DD-r²SCANH with spin-orbit coupling run on NaNbWO6 in R3 finished: calculated band-gap energy = 6.53 eV
r²SCAN+D4 run on 1T-zirconium(IV) selenide in P-3m1, trigonal finished: calculated band-gap energy = 0.70 eV [lab value: optical gap 1.2 eV (C6 (CdI2 type), 298 K)]
r2SCAN run on In2GaAlO6 in P-6m2 finished: calculated band-gap energy = 2.51 eV
r²SCAN+rVV10 run on KNi3Se6 in P-31m, trigonal finished: calculated band-gap energy = 0.00 eV
r2SCAN run on Ag3SbS4 in P3121 finished: calculated band-gap energy = 0.75 eV
HSE06 run on NiCrO3 in R-3 finished: calculated band-gap energy = 1.87 eV
r2SCAN run on MgAgAs-type ErPtSb (remark: 4f levels left out) finished: calculated band-gap energy = 0.32 eV
HSE06 run on Cs2SnO2Se in Cmcm, orthorhombic finished: calculated band-gap energy = 3.16 eV
DD-RSH-CAM run on lithium fluoride finished: calculated band-gap energy = 16.28 eV [lab value: band gap 13.6 eV (direct, at zone centre)]
r2SCAN run on LiNi3Fe2O8 in R-3m, rhombohedral finished: calculated band-gap energy = 0.72 eV
HSE06 run on CsSr2ReO6 in Pc, monoclinic finished: calculated band-gap energy = 3.45 eV
HSE06 run on cubic perovskite RbPbF3 in Pm-3m finished: calculated band-gap energy = 3.95 eV